crystal, space group, system, theory, remark, result
BaZn2(AsO4)2, "R-3, rhombohedral", at a temperature of 300 K, r2SCAN meta-GGA, -, "κL along a 2.7 W/m-K; lattice contribution to the b-axis thermal conductivity 2.7 W/m-K; κL,c 1.4 W/m-K"
L12 ScPd3, Pm-3m, -, r2SCAN meta-GGA, -, ωp 4.9 eV; root-mean-square Fermi velocity 0.48 ×10⁶ m/s; density of states at the Fermi level for both spins 0.62 per eV per atom; λep 0.25; transport electron-phonon coupling constant 0.26; energy below which phonons contribute 50% of the transport coupling constant λtr 15 meV
C6H15NO8, "P21, monoclinic", electrons, r2SCAN + SOC, "The electrons are so heavy that they may hop rather than move in bands, which the calculation assumes", absolute Seebeck coefficient S(T = 900 K) at doping level N = 1e+18 cm⁻³ -763 uV/K; absolute Seebeck coefficient S(T = 900 K) at doping level N = 1e+19 cm⁻³ -565 uV/K; absolute Seebeck coefficient S(T = 900 K) at doping level N = 1e+20 cm⁻³ -366 uV/K; absolute Seebeck coefficient S(T = 900 K) at doping level N = 1e+21 cm⁻³ -158 uV/K
Ta3Al2C, "P4132, cubic", at a temperature of 300 K, r2SCAN meta-GGA, -, phonon frequency at which cumulative κ_lat reaches 50% of the total 66 cm^-1; phonon frequency at which cumulative κ_lat reaches 90% of the total 116 cm^-1
Ca3Al3NbSi2O14, "P321, trigonal", -, r2SCAN meta-GGA, signs depend on the cell's orientation, electronic contribution to the Pockels coefficient r11 0.34 pm/V; electronic contribution to the Pockels coefficient r41 0.00 pm/V
SnS2, R-3m, -, r2SCAN + SOC, -, intrinsic σ/τ along the a axis at 900 K 0.00071 ×10¹⁸ per Ω m s; intrinsic σ/τ along c at 900 K 0.00019 ×10¹⁸ per Ω m s
La3Y13O24, "P1, triclinic", -, r2SCAN meta-GGA, signs depend on the cell's orientation, piezoelectric modulus e31 -0.05 C m⁻²; piezoelectric modulus e32 -0.07 C m⁻²; piezoelectric modulus e33 -0.14 C m⁻²; piezoelectric modulus e34 0.01 C m⁻²; piezoelectric modulus e35 0.01 C m⁻²; piezoelectric modulus e36 -0.02 C m⁻²
LiGaW2O8, "P2/c, monoclinic", electrons, r2SCAN + SOC, "The electrons are so heavy that they may hop rather than move in bands, which the calculation assumes", absolute Seebeck coefficient S(T = 300 K) at doping level N = 1e+18 cm⁻³ -707 uV/K; absolute Seebeck coefficient S(T = 300 K) at doping level N = 1e+19 cm⁻³ -508 uV/K; absolute Seebeck coefficient S(T = 300 K) at doping level N = 1e+20 cm⁻³ -313 uV/K; absolute Seebeck coefficient S(T = 300 K) at doping level N = 1e+21 cm⁻³ -133 uV/K